{"compound": "Ac2Zr3O9", "space_group": "P-1", "method": "r²SCAN", "formation energy from the elements [eV per atom]": -3.71}
{"compound": "monoclinic zinc cobaltite", "space_group": "P2/m", "method": "r2SCAN+U", "V/N [Å³ per atom]": 9.5}
{"compound": "Li3Tl", "space_group": "Fm-3m", "method": "r²SCAN", "frequency of the highest optical mode at q = 0 neglecting LO–TO splitting [cm⁻¹]": 349, "minimum optical vibrational frequency [cm⁻¹]": 183, "RMS phonon frequency [cm⁻¹]": 251}
{"compound": "triclinic Cl6 O1 S1 W1", "space_group": "P1", "method": "rev-vdW-DF2", "formation energy from the elements [eV per atom]": -0.98}
{"compound": "trigonal C2 Mo2 Ti1", "space_group": "P3̄m1", "method": "linear response in PBEsol", "electron-phonon coupling parameter λel-ph": 0.38}
{"compound": "HgF2", "space_group": "Fm-3m", "expt.": "formation enthalpy -422.6 kJ/mol, or -1.46 eV/atom (fluorite (C1), 298.15 K)", "method": "optB86b-vdW", "formation energy from the elements [eV per atom]": -1.48}
{"compound": "tetragonal Bi4 Hg3 Li2 Pb1", "space_group": "P4/mmm", "method": "r2SCAN+rVV10", "energy width of the hyperbolic regime [eV]": 0.00, "chroma": 3, "lightness L*": 95, "color coordinate a*": 0.00, "colour coordinate b*": 3, "lowest of the three principal plasma energies [eV]": 4.91}
{"compound": "triclinic Ca1 S16 Si4 Sr7", "space_group": "P1", "method": "r²SCAN", "net magnetic moment μ [Bohr magnetons per atom]": 0.00}
{"compound": "orthorhombic Ca1 I4 Sn1", "space_group": "Pmm2", "method": "optB86b-vdW", "ρ [g/cc]": 4.50, "E_hull (compound itself excluded from the hull) [meV per atom]": 56}
{"compound": "tetragonal B2 Cs1 Ru2", "space_group": "I4/mmm", "method": "r²SCAN", "ρ [g/cc]": 5.72, "cohesive energy [eV per atom]": 5.17, "density of states at the Fermi level [per eV per atom]": 0.366}
{"compound": "CsF3", "space_group": "I4/mcm", "method": "HSE", "calculated direct gap Eg^dir [eV]": 4.50}
{"compound": "PtS2", "space_group": "P-3m1", "method": "a calculation of effective masses (r2SCAN on HSE06+D3's structure, without spin-orbit coupling)", "mean hole effective mass mh* [mₑ]": 0.59, "DOS effective mass of electrons mde [mₑ]": 1.41, "m*e along the lightest axis [mₑ]": 0.31, "heaviest principal electron mass [mₑ]": 0.34, "interband spacing to the next-higher band at the electron band edge [eV]": 0.79, "m*_DOS,h [mₑ]": 0.61}